Crystal	Symmetry	Functional	Ce(III) 5d level depth below E_C (est.) [eV]
LiYGaPN4	I-4	r²SCAN+U, at the ground state's structure	0.76
melilite-type Y2Be2SiO7	-	r²SCAN+U, at the ground state's structure	1.05
γ-Ca2SiO4	Pnma	PBEsol, at the ground state's structure	1.23
La2BeAl2O7	P-421m	r²SCAN+U, at the ground state's structure	0.62
GdAlO3	P63/mmc	PBEsol, at the ground state's structure	-0.37
La2B4O9	P-1	PBEsol, at the ground state's structure	0.84
Rb2GdScO4	P2/m	r²SCAN+U, at the ground state's structure	-0.03
Rb2Y3BO4N2	R-3m	PBEsol, at the ground state's structure	0.49